With r²SCAN ΔSCF on HSE06 geometries, we obtain for a C atom (bonded to 1 H at 1.08 Å and 3 Si at 1.85 to 1.89 Å; bonded to the added H; 2.2 Å into the 4H-SiC from the interface) at a Si vacancy with added 4 H (charge 0; 1.9 Å into the 4H-SiC from the interface) in a stack of nitrided SiO2 layer on (11-20)-oriented 4H-SiC (remark: atoms' shifts narrowly missed their lab check; one small model of the interface) a C 1s core-level shift (CLS) referenced to the average binding energy inside the 4H-SiC with the defect absent of 0.14 eV. With RPBE ΔSCF on r²SCAN+rVV10 geometries, we obtain for a C atom (bonded to H, C and N, and to Ru of the surface; one of 2 alike) of intact adsorbed 1,3-dimethylimidazol-2-ylidene on O(2×2)/Ru(0001) surface with hcp-site O at 1/4 ML coverage (coverage 0.99 per nm²) (remark: not checked against measurements; a bond of the surface opens) a core-level C 1s binding-energy shift (relative to C bonded to H, C and N in gaseous IMe, after adding the adsorbate-free surface's work function) of -0.30 eV. With HSE06 ΔSCF on r²SCAN+rVV10 geometries, we obtain for a C atom (in C4H15HfN2O3Si; bonded to 3 H and N; C-N 1.47 Å; one of 3 alike) of the adsorbed product of the step Hf-O-H* + SiH(NMe2)3 → Hf-O-SiH(NMe2)2* + HNMe2 (earlier: HfCl4 binds at O-H and loses Cl as HCl, then H2O replaces the grafted group's Cl with OH, releasing HCl (three times)) on α-cristobalite SiO2(101) surface with 4.9 single silanol groups per nm² (coverage 0.61 per nm²) (remark: not checked against measurements; the product may have lower forms) an EB(C 1s) − EB(C 1s, C bonded to 3 H and N in gas-phase SiH(NMe2)3) of 0.67 eV. Calculations on a C atom (in C9H17N2Zr; bonded to H, 2 C and Zr; one of 5 alike) of reacted ZrCp(NMe2)3 (split into C9H17N2Zr (on Ir) and C2H6N (on Ir)) on bare (111)-oriented iridium surface (coverage 0.98 per nm²) with r²SCAN ΔSCF on r²SCAN+rVV10 geometries (remark: not checked against measurements; other products may be lower; a charge-transfer final state, so the main line may lie higher) yield a core-level C 1s binding-energy shift (relative to C bonded to H, 2 C and Zr in gaseous ZrCp(NMe2)3, after adding the adsorbate-free surface's work function) of 0.40 eV and a final-state (screening) part of the C 1s shift (relative to C bonded to H, 2 C and Zr in gaseous ZrCp(NMe2)3, after adding the adsorbate-free surface's work function) of -1.67 eV. With HSE06 ΔSCF on r²SCAN+rVV10 geometries, we obtain for a C atom (in C6H18HfN3; bonded to 3 H and N; C-N 1.47 Å) of the adsorbed product of the step O-H* + Hf(NMe2)4 → O-Hf(NMe2)3* + HNMe2 on a-InGaZnO4 with OH coverage of 6.9 nm⁻² (coverage 0.86 per nm²) (remark: not checked against measurements; one small patch, and a learned potential made the glass; the surface is metastable, as it has a lower form; the product may have lower forms) a C 1s binding energy shift relative to C bonded to 3 H and one N in gas-phase TDMAH of -0.14 eV. Calculations on a Cl substitutional on C paired with a H interstitial defect in 4H-silicon carbide (P6_3mc, #186) (4H polytype, charge 0, on the C site with 4 Si at 1.88 to 1.90 Å, atom: C with 4 Si at 1.83 to 1.91 Å, 3.1 Å from the defect) with PBEsol ΔSCF on r²SCAN geometries (remark: such values missed their lab check) yield a C 1s binding energy shift with respect to the corresponding site in the pristine bulk of 0.35 eV and a C 1s core-level shift with respect to the site-averaged pristine bulk value of 0.32 eV. With PBEsol ΔSCF on r²SCAN+rVV10 geometries, we obtain for a C atom (bonded to 3 H and Al; one of 2 alike) of intact adsorbed AlMe2Cl on p(2×1)-O/Mo(110) (0.5 ML, threefold hollow) (coverage 0.89 per nm²) (remark: not checked against measurements; at best metastable, as a reacted form is lower) a chemical shift of the carbon 1s binding energy relative to carbon bound to 3 H and Al in vapour-phase dimethylaluminium chloride, after adding the work function that the surface has before adsorption of -1.46 eV. Calculations on a C atom (bonded to 2 H, C and Al, and to Al of the surface) of intact adsorbed AlEt3 on bare α-Al2O3(0001) (coverage 0.73 per nm²) with HSE06 ΔSCF on r²SCAN+rVV10 geometries (remark: not checked against measurements; at best metastable, as a reacted form is lower) yield a C 1s BE shift from C bound to 2 H, C and Al in gas-phase TEAl of -0.25 eV. Calculations on a C atom (bonded to 3 H and C) of intact adsorbed EtOH on clean AlN(10-10) slab (coverage 1.08 per nm²) with PBEsol ΔSCF on r²SCAN+rVV10 geometries (remark: not checked against measurements; at best metastable, as a reacted form is lower) yield a core-level C 1s binding-energy shift (relative to C bonded to 3 H and C in gaseous EtOH) of -0.18 eV. With PBEsol ΔSCF on r²SCAN+rVV10 geometries, we obtain for a C atom (bonded to O and 2 C) of intact adsorbed acetylacetone (enol) on clean (100) facet of the cubic polymorph of TaN (distorted structure) (coverage 0.65 per nm²) (remark: not checked against measurements; the thin slab distorts; the surface is metastable, as it has a lower form; the slab is probably too thin, so it may be 0.4 eV off; at best metastable, as a reacted form is lower) a core-level C 1s binding-energy shift (relative to C bonded to O and 2 C in gaseous Hacac, 1.25, 1.43 and 1.50 Å from its heavy neighbours, after adding the adsorbate-free surface's work function) of -3.06 eV. Calculations on a C atom (bonded to 3 H and S) of intact adsorbed MeSH on clean NiAl(110) slab (coverage 1.08 per nm²) with PBEsol ΔSCF on r²SCAN+rVV10 geometries (remark: not checked against measurements) yield a core-level C 1s binding-energy shift (relative to C bonded to 3 H and S in gaseous MeSH, after adding the adsorbate-free surface's work function) of -1.58 eV. Calculations on Ge at a substitutional site paired with a C interstitial defect in diamond cubic silicon (Fd-3m, #227) (charge 0, atom: C with 3 Si at 1.73 to 1.81 Å, part of the defect) with HSE06 ΔSCF on r²SCAN geometries (remark: such values missed their lab check; one k-point can split like atoms by about 0.3 eV) yield a C 1s XPS chemical shift vs. C on the Si site (q = 0) of -2.56 eV.